## InAl3SbAs3 (space group P3m1), -1.5% biaxial strain in the (10-10) plane
PBEsol results
E$_{strain}$: 4.525 meV/atom
avg. in-plane stress (+ = tension): -1.907 GPa